{"compound": "thermal ALD of RuSi on Ru/Si-terminated CsCl-type RuSi(110) from Ru(acac)2(CO)2, then SiCl4, then H2", "system": "doses: 10 Pa for 2 s then 100 Pa for 10 s then 100 Pa for 10 s, with 5 s purges, acac: acetylacetonate", "method": "a mean-field microkinetic model on r2SCAN+rVV10//rev-vdW-DF2 (worse than guessing on published processes)", "remark": "this model missed its lab check; the model has no sink for the precursor's carbon, so any that stays limits growth; some by-products' volatility is assumed; saturation is unsure, as dense layers rebuild the surface; no growth of RuSi, with solid SiO2 favoured; that may be false, as this functional puts deposition too far uphill; not yet steady", "net Ru GPC at 200 °C [atoms/nm²]": 0.00, "net Si GPC at 200 °C [atoms/nm²]": 0.00}
{"compound": "interfacial O vacancy in the SiO2/Si(001) model 3", "system": "0.9 Å into the Si from interface 1, total charge 0, reaction: Si-Si + H2O → Si-OH + H-Si", "method": "HISS", "remark": "one path at one site in one model; the bonds that change differ from those named; not checked against measurements", "reverse barrier [eV]": 1.61}
{"compound": "B-O bond cleavage in BF2-OSi(OH)3 (a borosilicate glass cluster model) by H3PO4 with H3O⁺ in aqueous solution", "system": "3 additional explicit water molecules, 1 M preassociated etchant, associative pathway", "method": "ωB97M-V/C-PCM//B3LYP-D4", "remark": "this method missed its lab check", "Gibbs free energy of the reactant complex relative to the separated reactants at 25 °C [kJ/mol]": 23.2, "G_rel of the B–O bond-forming, H-transfer transition state TS1 (25 °C, zero at separated reactants) [kJ/mol]": 36.8, "Gibbs free energy of the first intermediate (adduct) relative to the separated reactants at 25 °C [kJ/mol]": 5.1, "Gibbs free energy of the second transition state (H transfer) relative to the separated reactants at 25 °C [kJ/mol]": 27.5, "Gibbs energy ΔG of the 2nd intermediate (addition complex) relative to the infinitely separated reactants at 25 °C [kJ/mol]": 12.8, "G(TS3, B-O breaking) − ΣG(isolated reactants) at 25 °C [kJ/mol]": 47.4}
{"compound": "β-Si3N4(10-10) covered with NH2 (4.5 nm⁻²) and NH (4.5 nm⁻²)", "system": "band of the wag of NH2 bonded to Hf and Si (mixed with the symmetric N-C stretch of CH3 bonded to N; one mode per cell) at the reacting site after the step N-H* + Hf(NMe2)4 → N-Hf(NMe2)3* + HNMe2, 1.3 nm² per periodic cell", "method": "DFT-PBEsol", "remark": "not checked against measurements; the product may have lower forms; rough, from few k-points", "in-plane infrared intensity Ix + Iy per cell [km/mol]": 160}
{"compound": "GaAs(110) surface with every topmost Ga capped by one OH and every topmost As by one H", "system": "F atom (in F5W; bonded to W; F-W 1.87 Å) of the adsorbed product of the step O-H* + WF6 → O-WF5* + HF, adsorbate coverage of 0.74 per nm²", "method": "r2SCAN on r2SCAN+rVV10 geometries", "remark": "the surface is metastable, as it has a lower form; the product may have lower forms; less sure, as electrons probably drifted into a level that the hole pulls down", "Q_Bader of F (final state, incl. core-hole charge) [e]": 0.05, "ΔN_Bader of the adsorbate (core-hole state minus ground state, overestimates charge transfer)": 0.40}
{"compound": "fluorine-terminated m-HfO2(-111) with a F surface density of 18.3 nm⁻²", "system": "reaction Hf* + 4 F* + TMEDA(g) → Hf vacancy + HfF4(TMEDA)(g) (TMEDA = tetramethylethylenediamine) at a top Hf atom (originally bonded to 6 F; already out on the surface, 6.3 Å from its lattice site), reconstructed surface, 1.31 nm² cell", "method": "ωB97M-V//r2SCAN+rVV10", "remark": "not checked against measurements; the surface has many rebuilt forms, and lower ones may exist; the surface is metastable, as it has a lower form", "overall reaction energy per removed atom [eV]": 0.39}
{"compound": "amorphous 3:1:1 indium-gallium-zinc oxide", "system": "O atom (bonded to 4 In; 2.90 Å from the defect) at interstitial H (charge -1; as H on metal; nearest metals In at 1.8 Å, In at 2.3 Å, In at 2.7 Å, In at 3.0 Å and Ga at 3.2 Å)", "method": "DFT-r2SCAN", "remark": "such values missed their lab check; a learned potential made the glass; usually not the lowest form at this charge", "C_Q(¹⁷O) [MHz]": 2.84, "electric field gradient asymmetry parameter": 0.53}
{"compound": "diamond-cubic Ge", "system": "nearest-neighbor Ga(Ge)–S(Ge) pair, net spin moment: 0 μB for charge +1, 1 μB for charge 0", "method": "DD-r2SCAN", "remark": "depends on the cell's size; such barriers missed their lab check, and real ones can be far lower", "Marcus barrier for electron capture in charge state +1 [eV]": 0.29, "classical hole capture barrier at charge 0 from the configuration coordinate diagram [eV]": 0.94, "Marcus barrier height for hole trapping at the defect with charge 0 [eV]": 1.60}